Computed values

1. Mo(110), with half a layer of O in threefold hollows (2×1), intact adsorbed TaCl5, coverage 0.89 per nm²: r2SCAN on r2SCAN+rVV10 geometries (remark: at best metastable, as a reacted form is lower) adsorbate-modified work function 5.04 eV
2. bare Ir(111), intact adsorbed N2H4, coverage 0.98 per nm²: r2SCAN on r2SCAN+rVV10 geometries adsorbate-modified work function 3.90 eV
3. bare NiSi (010) substrate (Pnma axes, b < a, c), reacted SOCl2 (split into OS (on Ni and Si) and 2 × Cl (on Si)), surface coverage 0.89 nm⁻²: r2SCAN on r2SCAN+rVV10 geometries (remark: the thin slab distorts; the surface is metastable, as it has a lower form; other products may be lower) adsorbate-modified work function 5.22 eV
4. bare Cu(111), intact adsorbed HCOOH, coverage 1.14 per nm²: r2SCAN on r2SCAN+rVV10 geometries adsorbate-modified work function 4.17 eV
5. pristine NiAl(110), intact adsorbed N2O, surface coverage 1.08 nm⁻²: r2SCAN on r2SCAN+rVV10 geometries (remark: at best metastable, as a reacted form is lower) adsorbate-modified work function 5.21 eV
6. Ru(0001)-(2×2) with 0.25 ML of O in hcp sites, intact adsorbed BuOH, surface coverage 0.99 nm⁻²: r2SCAN on r2SCAN+rVV10 geometries adsorbate-modified work function 4.38 eV
7. uncovered (111) face of CoSi2 with a terminal silicon–cobalt–silicon trilayer, intact adsorbed iPrOH, surface coverage 0.91 nm⁻²: r2SCAN on r2SCAN+rVV10 geometries adsorbate-modified work function 3.99 eV
8. uncovered (111) face of rhodium, reacted CH2 (split into CH (on Rh) and H (on Rh)), surface coverage 1.01 nm⁻²: r2SCAN on r2SCAN+rVV10 geometries (remark: other products may be lower) adsorbate-modified work function 5.01 eV